First-principles data

compound  system  method  remark  result
Zr-substituted rutile TiO₂ (1 Zr_Ti per 8-f.u. cell)  monodomain epitaxial (110) film, misfit strain 0%, C2/m symmetry, a ≤ b in the ideal rutile setting, at 0 K and constant strain  PBEsol  the same calculation in r2SCAN+rVV10 missed its lab check; for one orientation of the dopants; undoped rutile TiO2 comes out much too soft  ΔD/(ε0 ΔE) normal to the film between E = ±1 MV/cm 152; induced out-of-plane polarisation at a field of 1 MV/cm 13.41 μC/cm²; volumetric energy storage density (ESD) at 1 MV/cm applied across the film thickness 5.79 J/cm³
antipolar Pbca phase of HfO₂ with Dy substituted on 12.5% of the cation sites and 3.12% of the O sites vacant for charge compensation  relaxed lattice parameters and positions (zero stress), one Hf₂₈Dy₄O₆₂ SQS, no configurational averaging  PBEsol  not checked against measurements  shortest lattice parameter of the pseudocubic cell 5.042 angstrom; intermediate axis length of the pseudocubic unit cell 5.108 angstrom; long-axis lattice parameter of the pseudocubic cell 5.243 angstrom
2×1-reconstructed Si₀.₅Ge₀.₅(100) surface, one F per dimer atom  etch step (*Si)2(*SiF)GeF + F2(g) → (*Si)(*SiF)GeF2 + *SiF (F2 breaking the Ge-Si back bond), four-coordinate germanium site, initial bond distances 1.74 Å to fluorine and 2.40, 2.41 and 2.46 Å to silicon, 1.22 nm² cell  r2SCAN+rVV10  one random arrangement of the alloy  zero-point vibrational energy correction to the reaction energy, separated reactants to product 0.06 eV
Te-doped Ge (Fd-3m, 2.0×10²⁰ cm⁻³, 0.463 at.% substitutional Te)  periodic arrangement of neutral dopant atoms, undoped bulk r2SCAN cell dimensions, without spin-orbit coupling, E_CBM evaluated at L  LAK on r2SCAN geometries  not checked against measurements; its carriers are neither clearly free nor bound  Ec(Γ) − E_CBM in the undoped host 0.032 eV; Ec(0.81 ΓX) − E_CBM in the undoped host 0.301 eV; doping-induced change in the Δ-valley energy (k = 0.81 ΓX) relative to the conduction band edge 0.008 eV
the gas-phase abstraction Ru(cymene)(chd) + OH → Ru(cyclo[C(CH(CH3)2)CHCHC(CH2)CHCH])(chd) + H2O  chd: 1,3-cyclohexadiene, cymene: p-cymene  r2SCAN-D4//ωB97X-D3(BJ)  the same calculation in ωB97M-V missed its lab check on activation energies  ΔH‡(298 K) relative to separated reactants on the doublet surface -88.9 kJ mol⁻¹
antipolar orthorhombic (Pbca) HfO2 with Ce on 6.25% of the cation sites  clamped to the polar phase's (111) plane at +1% biaxial strain, in its own lowest orientation, one quasi-random Hf30Ce2O64 cell  LDA  not checked against measurements  shortest lattice parameter of the pseudocubic cell 5.014 angstrom; intermediate axis length of the pseudocubic unit cell 5.044 angstrom; long-axis lattice parameter of the pseudocubic cell 5.213 angstrom
a-InGaZnO (In:Ga:Zn = 4:1:1)  Ga atom (bonded to 4 O; 3.66 Å from the defect) at interstitial H (charge -1; as H on metal; nearest metals Zn at 1.7 Å, Ga at 1.7 Å, Zn at 2.3 Å, Zn at 2.7 Å and Ga at 3.1 Å)  HSE06 on r2SCAN geometries  such values missed their lab check; a learned potential made the glass; usually not the lowest form at this charge  ⁷¹Ga C_Q -25.7 MHz
bixbyite Sc₂O₃  B interstitial migration, path: the lowest for long-range travel, charge +3  r2SCAN  a rival form or path lies close; not checked against measurements  lowest eigenvalue of the saddle-point elastic dipole tensor relative to the orientation-averaged ground state (positive for lattice expansion) -11.3 eV; intermediate principal value of the saddle-point elastic dipole tensor relative to the orientation-averaged ground state (positive = expansive) 1.4 eV; largest eigenvalue of ΔPij = Pij(saddle) − ⟨Pij(ground state)⟩ averaged over orientations (positive for lattice expansion) 1.9 eV